the reaction Ir(acac)(CO)* → Ir(CO)* + acac* on Si-terminated IrSi(011) (axes b < a < c), acac: acetylacetonate by rev-vdW-DF2 (remark: this method puts whole depositions too far uphill) → reaction energy with each species adsorbed separately 0.18 eV
amorphous 3:1:2 indium-gallium-zinc oxide, In atom (bonded to 5 O and 1 H; to 6 O without the defect; 2.32 Å from the defect) at an O vacancy holding two H (charge +2; as one H on metal and a hydroxyl; the missing O was bonded to 4 In; nearest metals In at 2.0 Å, In at 2.2 Å, In at 2.3 Å, In at 2.5 Å and Ga at 3.5 Å) by HSE06 on r²SCAN geometries (remark: such values missed their lab check, which had only other elements; a learned potential made the glass; includes a lasting rearrangement of the glass) → ¹¹⁵In NQCC (C_Q) -131 MHz
an O vacancy near the interface of amorphous HfO2 on amorphous InGaZnO4, 0.5 Å into the amorphous InGaZnO4 from interface 2, total charge +1, reaction: H in the O vacancy → the vacancy + H on a nearby anion by HISS (remark: one path at one site in one model; the products have a lower arrangement; not checked against measurements) → ETS − EFS 0.58 eV, energy of reaction (final minus initial state) 1.10 eV
Zr on Mo's site in free-standing monolayer 2H-MoTe2 by dielectric-dependent range-separated hybrid r²SCAN (remark: such values missed their lab check) → (2−/−) double acceptor level above the valence band 1.45 eV, (2−/−) double acceptor level below the conduction band 0.45 eV, vacuum-referenced (-1/-2) charge transition level -3.94 eV
a regular Si-Si bond with added 2 H near the interface of SiO2 on Si(001) (model 2), 1.9 Å into the Si from interface 1 by TASK (remark: one site in one model; a metastable level in HSE06; the same calculation in HSE06 missed its lab check) → (+2/+1) charge transition level above the Si VBM 0.08 eV
V_O defect in a stack of a-SiO2 sandwiched between TiN(001) electrodes, with added O at an areal density of 1.7 nm⁻², 1.9 Å from the electrode's outer plane at interface 2, at a site bonded to 1 Si + 1 Ti, 8.6×10¹³ per cm² by r²SCAN (remark: one site in one model) → defect-induced gain in Bader electrons of the electrode 0.16, shortest Si-Ti distance across the vacancy 2.78 Å
Me-amd-covered Ru(10-11), 1.59 nm² cell, Me-amd: N,N'-dimethylacetamidinate by rev-vdW-DF2 (remark: not checked against measurements; a forced packing, past saturation) → E_f/adsorbate (mean) at 4.4 per nm², gas references CH4, NH3 and H2 3.60 eV
ordered Hf0.5Zr0.5O2 in P21, Na interstitial (Na_i), an ordered alloy, with the pure elements as reservoirs by r²SCAN with HSE06 band edges (remark: a lower state may be missing; not checked against measurements) → formation energy ΔEf with the Fermi level at the center of the bandgap 2.02 eV, preferred defect charge q with the electron chemical potential at mid-gap 1 e